Calculated properties

| compound | functional | remark | valence offset (film less substrate) [eV] | conduction offset (film less substrate) [eV] |
|---|---|---|---|---|
| Fddd SrN6(011) on P-3m1 CaZn2As2(10-11) | r2SCAN+rVV10 with HSE06 band edges | - | -3.55 | 0.147 |
| KBr(100)/Ca4Bi2O(001) heterostructure | r2SCAN+rVV10 with HSE06 band edges | - | -4.42 | 0.173 |
| Pm-3m Ca3SnO(100) on P42/mnm MgTa2O6(100) | r2SCAN+rVV10 with HSE06 band edges | - | 4.84 | 0.635 |
| AlN(11-20)/RbTbS2(10-14) heterostructure, coincidence cell 2 | r2SCAN+rVV10 with HSE06 band edges | 4f levels left out | -0.693 | 1.83 |
| CsPbCl3(100)/ZnSe(100) heterostructure, coincidence cell 2 | r2SCAN+rVV10 with HSE06 band edges | - | 0.129 | -0.660 |
| cubic CdS(111)A/Bi2Se3O10(100) heterostructure | r2SCAN+rVV10 with HSE06 band edges | - | 1.30 | -1.28 |
| F-43m AlP(110) on Fm-3m K2Pt(111), fit 2 | r2SCAN+rVV10 with HSE06 band edges | - | -1.50 | -1.05 |
| CsN3(112)/GaS(0001) heterostructure | r2SCAN+rVV10 with HSE06 band edges | - | 0.415 | 3.54 |
| BaO2(001)/Ba2MgWO6(100) heterostructure | r2SCAN+rVV10 with HSE06 band edges | - | 1.43 | 0.999 |
| MgTe2O5(110)/InVO4(010) heterostructure | r2SCAN+rVV10 with HSE06 band edges | - | 1.87 | 0.497 |
| LiCoO2(10-14)/MgBr2(0001) heterostructure | r2SCAN+rVV10 with HSE06 band edges | - | 1.76 | 0.550 |
| tetragonal HfO2(101)/GdVO4(100) heterostructure | r2SCAN+rVV10 with HSE06 band edges | 4f levels left out | -0.112 | 1.73 |